{"formula": "SrNi2Ga2", "sg": "I4/mmm, #139", "xc": "SevenNet-0 (machine-learned potential)", "polycrystalline shear modulus in the Voigt-Reuss-Hill approximation [GPa]": 11.78, "E_VRH [GPa]": 32.91, "elastic stiffness coefficient c11 [GPa]": 86.19, "elastic stiffness coefficient c12 [GPa]": 31.60, "elastic stiffness coefficient c13 [GPa]": 43.59, "elastic stiffness coefficient c33 [GPa]": 68.25}
{"formula": "Ti2NiPtAl10", "sg": "I4/mmm, #139", "xc": "EAM (force field)", "remark": "doubtful: it relaxed to a cell whose proportions differ from the given one's by over 8%", "polycrystalline shear modulus in the Voigt-Reuss-Hill approximation [GPa]": 21.62, "E_VRH [GPa]": 58.74, "largest normal-mode wavenumber at the simulation cell's Brillouin-zone center [cm⁻¹]": 320.7, "ν_H": 0.359, "speed of sound (longitudinal, polycrystalline) [km s⁻¹]": 4.812, "transverse sound velocity v_t of the polycrystalline aggregate [km s⁻¹]": 2.259}
{"formula": "Zn2ZrGe2", "sg": "Cmcm, #63", "xc": "PET-OMAD-S (machine-learned potential)", "polycrystalline shear modulus in the Voigt-Reuss-Hill approximation [GPa]": 52.71, "E_VRH [GPa]": 135.9, "ν_H": 0.289, "speed of sound (longitudinal, polycrystalline) [km s⁻¹]": 4.851, "transverse sound velocity v_t of the polycrystalline aggregate [km s⁻¹]": 2.641, "Debye temperature from elastic constants [K]": 347.1}
{"formula": "CoNi3Cu2", "sg": "P3m1, #156", "xc": "EAM (force field)", "polycrystalline shear modulus in the Voigt-Reuss-Hill approximation [GPa]": 72.37, "E_VRH [GPa]": 187.2, "elastic stiffness coefficient c11 [GPa]": 276.4, "elastic stiffness coefficient c12 [GPa]": 104.1, "elastic stiffness coefficient c13 [GPa]": 78.46, "elastic stiffness coefficient c33 [GPa]": 282.4}
{"formula": "Mn2Fe2NiPd2", "sg": "I4mm", "xc": "MACE-MPA-0 (machine-learned potential)", "polycrystalline shear modulus in the Voigt-Reuss-Hill approximation [GPa]": 52.15, "E_VRH [GPa]": 136.9, "largest normal-mode wavenumber at the simulation cell's Brillouin-zone center [cm⁻¹]": 237.9, "ν_H": 0.312, "speed of sound (longitudinal, polycrystalline) [km s⁻¹]": 4.578, "transverse sound velocity v_t of the polycrystalline aggregate [km s⁻¹]": 2.393}
{"formula": "InVO4", "sg": "I41/a, #88", "xc": "MACE-MPA-0 (machine-learned potential)", "polycrystalline shear modulus in the Voigt-Reuss-Hill approximation [GPa]": 27.39, "E_VRH [GPa]": 76.75, "elastic stiffness coefficient c11 [GPa]": 238.7, "elastic stiffness coefficient c12 [GPa]": 136.5, "elastic stiffness coefficient c13 [GPa]": 93.49, "elastic stiffness coefficient c33 [GPa]": 128.4}
{"formula": "GaAl3AsPSb2", "sg": "Cm, #8", "xc": "PET-OMat-S (machine-learned potential)", "polycrystalline shear modulus in the Voigt-Reuss-Hill approximation [GPa]": 32.85, "E_VRH [GPa]": 82.58, "largest normal-mode wavenumber at the simulation cell's Brillouin-zone center [cm⁻¹]": 401.5, "energy of mixing ΔE_mix (reference states: GaAl3As2Sb2 and GaAl3P2Sb2, both in space group Cm) [meV atom⁻¹]": -2.816, "ν_H": 0.257, "H_V (empirical estimate) [GPa]": 4.961}
{"formula": "LaO3", "sg": "Cmcm, #63", "xc": "SevenNet-0 (machine-learned potential)", "polycrystalline shear modulus in the Voigt-Reuss-Hill approximation [GPa]": 25.44, "E_VRH [GPa]": 68.84, "ν_H": 0.353, "speed of sound (longitudinal, polycrystalline) [km s⁻¹]": 4.376, "transverse sound velocity v_t of the polycrystalline aggregate [km s⁻¹]": 2.087, "Debye temperature from elastic constants [K]": 295.1}
{"formula": "V2Au", "sg": "Fmmm, #69", "xc": "PET-OMat-S (machine-learned potential)", "polycrystalline shear modulus in the Voigt-Reuss-Hill approximation [GPa]": 43.11, "E_VRH [GPa]": 119.1, "ν_H": 0.382, "speed of sound (longitudinal, polycrystalline) [km s⁻¹]": 4.503, "transverse sound velocity v_t of the polycrystalline aggregate [km s⁻¹]": 1.971, "Debye temperature from elastic constants [K]": 269.2}
{"formula": "Cd8Hg2Te3SSe6", "sg": "Pm, #6", "xc": "PET-OMAD-S+D3(BJ) (machine-learned potential)", "polycrystalline shear modulus in the Voigt-Reuss-Hill approximation [GPa]": 12.79, "E_VRH [GPa]": 35.46, "largest normal-mode wavenumber at the simulation cell's Brillouin-zone center [cm⁻¹]": 273.9, "energy of mixing ΔE_mix (reference states: Cd4HgS2Se3 and Cd4HgTe2Se3, both in space group R3m) [meV atom⁻¹]": 1.325, "ν_H": 0.386, "speed of sound (longitudinal, polycrystalline) [km s⁻¹]": 3.299}
{"formula": "Cu2HgGeS2Te2", "sg": "Fmm2", "xc": "MACE-MPA-0 (machine-learned potential)", "polycrystalline shear modulus in the Voigt-Reuss-Hill approximation [GPa]": 15.58, "E_VRH [GPa]": 42.06, "ν_H": 0.349, "speed of sound (longitudinal, polycrystalline) [km s⁻¹]": 3.363, "transverse sound velocity v_t of the polycrystalline aggregate [km s⁻¹]": 1.618, "Debye temperature from elastic constants [K]": 185.0}
{"formula": "Co3Cu4", "sg": "R3m", "xc": "MACE-MPA-0 (machine-learned potential)", "polycrystalline shear modulus in the Voigt-Reuss-Hill approximation [GPa]": 66.07, "E_VRH [GPa]": 173.3, "elastic stiffness coefficient c11 [GPa]": 278.0, "elastic stiffness coefficient c12 [GPa]": 116.9, "elastic stiffness coefficient c13 [GPa]": 78.66, "elastic stiffness coefficient c33 [GPa]": 276.3}